First-principles data

Crystal & Space group & Case & lab value & Functional & Remark & Result \\
\hline
Cs2S3 & Cmc21 & - & - & r2SCAN & - & calculated bandgap 1.69 eV \\
hcp Co & P63/mmc & at 5 GPa & Co (P63/mmc) at ambient pressure: ordered moment 1.72 μB (for Co, 0 K, neutron diffraction) & PBEsol & - & average DOS within approximately ±0.2 eV of the Fermi level 0.832 states/eV per atom; spin polarization P close to the Fermi level -59.78 %; highest spin moment of any atom 1.626 Bohr magnetons \\
GaAs & P63/mmc, hexagonal & - & GaAs (phase not stated): bulk modulus 75.5 GPa (298 K, cubic, from single-crystal elastic constants) & revPBE+D3(BJ) & - & incompressibility 82 GPa \\
ordered Ga0.2Sc0.8N & I4/m, tetragonal & - & - & PBEsol & - & hole conductivity effective mass (directional harmonic mean) 0.390 m0; shear modulus (VRH average) 142.3 GPa; Young's modulus (Voigt–Reuss–Hill average) 348.7 GPa; C11 382.5 GPa; C12 132.0 GPa \\
CsAu3S2 & P-3m1, trigonal & - & - & PBEsol & - & calculated bandgap 1.71 eV \\
Ba2AlTaO6 & Fm-3m, cubic & - & - & PBEsol & - & incompressibility 176 GPa \\
SnGe2SiO8 & Imm2, orthorhombic & - & - & PW91 & doubtful: it includes the strain energy of another functional's geometry & formation energy -1.74 eV atom⁻¹ \\
HfZrS2Se2 & Cm, monoclinic & +2.25% uniaxial deformation along [001] & - & PBE & - & electron effective mass m* 0.48 m0 \\
GeSi2N4 & P21/m & -1.6% biaxial strain in the (001) plane & - & PBE & - & electron effective mass m* 0.44 m0 \\
AgInPBr & P2/m & - & - & PET-OMAD-S (machine-learned potential) & - & V/N 21.7 Å3/atom \\
WC & P63mc, hexagonal & - & WC (P-6m2): Young's modulus 710 GPa; WC (δ-WC, hexagonal, P-6m2): shear modulus 274 GPa & PBEsol & - & average DOS within approximately ±0.2 eV of the Fermi level 0.235 states/eV per atom; mean Fermi velocity ⟨v_F⟩ 3.490 10⁵ m/s; shear modulus (VRH average) 62.60 GPa; Young's modulus (Voigt–Reuss–Hill average) 174.8 GPa; C11 353.1 GPa; C12 194.9 GPa \\
InGaAl2O6 & R3, rhombohedral & ε_biax = -3% in the (10-10) plane & - & PBE+D3(BJ) & - & electron effective mass m* 0.29 m0 \\
Cs2GeI6 & Fm-3m, cubic & - & - & PW91 & - & V/N 44.0 Å3/atom \\
Mg7HgSe6Te2 & Amm2, orthorhombic & - & - & PET-OMat-S (machine-learned potential) & - & V/N 29.2 Å3/atom \\
ordered Ga0.5Al0.5P & P3m1, trigonal & - & - & PBEsol & - & lowest zone-center optical phonon frequency (negative if imaginary) 85.65 cm-1; average high-frequency dielectric constant 9.460; n_avg (long-wavelength limit, mean over directions) 3.076 \\
Li2Ga & Cmcm, orthorhombic & ε_biax = +1.5% in the (010) plane & - & SCAN & - & average DOS within approximately ±0.2 eV of the Fermi level 0.229 states/eV per atom \\
La2ScTiO6 & Fm-3m, cubic & - & - & LDA & - & average DOS within approximately ±0.2 eV of the Fermi level 0.405 states/eV per atom \\
Na2NiO2 & I4/mmm, tetragonal & - & - & PET-OMat-S (machine-learned potential) & not the ground state & C44 26.71 GPa; ν_H 0.241; aggregate compressional wave velocity V_P 5.211 km s⁻¹; polycrystalline transverse sound velocity 3.046 km s⁻¹; elastic Debye temperature θ_D 412.6 K \\
ScBi2AlO6 & R3, rhombohedral & - & - & LDA & - & calculated bandgap 2.99 eV \\
HfZrN2 & P-6m2 & - & - & PET-OMAD-S (machine-learned potential) & - & V/N 11.5 Å3/atom \\
GeSb2SeTe3 & - & freestanding sheet, uniaxial Δa/a_0 = +1%, with a the shortest lattice vector & - & HSE06 & doubtful & EA 4.75 eV \\
NiAl4 & R-3m, rhombohedral & - & - & PBE & - & ρ 3.703 g cm⁻³; mean nearest-neighbour distance 2.618 Å; a 2.837 Å; c lattice constant 32.16 Å; mean distance d_avg of the 6 nearest atoms from the Ni site 2.476 Å \\
M-YNbO4 & - & +2.25% [001] uniaxial strain, lateral dimensions fixed & - & PBEsol & - & mean nearest-neighbour distance 1.956 Å; distance from yttrium to the closest atom in its first coordination shell 2.312 Å; longest Y bond length in the first coordination shell 2.390 Å \\
ZrWS4 & P-6m2, hexagonal & ε_biax = -1% in the (0001) plane & - & PBEsol & - & calculated bandgap 0.00 eV \\